DFT results

formula, space group, system, theory, result
WPt2Cu intermetallic, "P4/mmm, no. 123", ε_biax = +1.5% in the (100) plane, EAM (force field), lowest optical phonon at the zone centre (negative if imaginary) 66.24 cm⁻¹
ZnSc4C2S, "P-6m2, no. 187", -, PET-OMat-S (machine-learned potential), lowest optical phonon at the zone centre (negative if imaginary) 85.79 cm⁻¹
Tl2Pb2S3 (thallium lead sulfide), "C2/m, no. 12", ε_biax = -2% in the (001) plane, r2SCAN+rVV10, lowest optical phonon at the zone centre (negative if imaginary) 38.56 cm⁻¹
Hg3Zn5S5Se3, "P3m1, no. 156", ε_biax = +2.4% in the (0001) plane, r2SCAN meta-GGA, lowest optical phonon at the zone centre (negative if imaginary) 13.10 cm⁻¹
Ni4Ag4Ge (nickel silver germanide), "I4/mmm, no. 139", -, r2SCAN meta-GGA, lowest optical phonon at the zone centre (negative if imaginary) 50.09 cm⁻¹
BeZnS2 (beryllium zinc sulfide), "I-42d, no. 122", -, PET-MAD-S 1.6 (machine-learned potential), lowest optical phonon at the zone centre (negative if imaginary) 116.5 cm⁻¹; mean lattice thermal conductivity at 300 K 19.68 W/(m K); lattice thermal conductivity across the c axis at 300 K 19.96 W/(m K); lattice thermal conductivity along the c axis at 300 K 19.12 W/(m K); mean lattice thermal conductivity at 300 K with a single isotope of each element 20.96 W/(m K)
WRh3Al4 intermetallic, "Pmmm, no. 47", -, DFT (PBEsol), lowest optical phonon at the zone centre (negative if imaginary) 80.97 cm⁻¹
MgOBr, "C2/m, no. 12", -, rVV10, lowest optical phonon at the zone centre (negative if imaginary) -222.0 cm⁻¹
Pb3SnSe4, R-3m, -2% biaxial strain in the (0001) plane, DFT-LDA, lowest optical phonon at the zone centre (negative if imaginary) 27.46 cm⁻¹
TiNb3S8 (titanium niobium sulfide), "R3m, no. 160", -, r2SCAN+D3(BJ), lowest optical phonon at the zone centre (negative if imaginary) 117.4 cm⁻¹
CsRb2TcO4 (cesium rubidium technetium oxide), "I-4, no. 82", -, HISS, lowest optical phonon at the zone centre (negative if imaginary) 48.27 cm⁻¹
RbK2NaI4 (rubidium potassium sodium iodide), "P2/m, no. 10", -, r2SCAN meta-GGA, lowest optical phonon at the zone centre (negative if imaginary) 30.13 cm⁻¹; mean electronic relative permittivity 2.795; long-wavelength refractive index (mean over directions) 1.672
CsKH2, R3m, on the lattice of CsRbH2, DFT (PBEsol), lowest optical phonon at the zone centre (negative if imaginary) 46.89 cm⁻¹; mean electronic relative permittivity 3.070; long-wavelength refractive index (mean over directions) 1.752; birefringence (extraordinary less ordinary index) 0.034
Sc2TiTe4 (scandium titanium telluride), "Cmmm, no. 65", -, PET-OMat-S (machine-learned potential), lowest optical phonon at the zone centre (negative if imaginary) 23.36 cm⁻¹
Al3As2Sb, "I-4m2, no. 119", P = 4 GPa, DFT (PBEsol), lowest optical phonon at the zone centre (negative if imaginary) 58.84 cm⁻¹; mean lattice thermal conductivity at 300 K 25.93 W/(m K); lattice thermal conductivity across the c axis at 300 K 29.44 W/(m K); mean lattice thermal conductivity at 300 K with a single isotope of each element 26.21 W/(m K)
GaNbO4, C2/m, +3% biaxial strain in the (010) plane, r2SCAN meta-GGA, lowest optical phonon at the zone centre (negative if imaginary) 121.5 cm⁻¹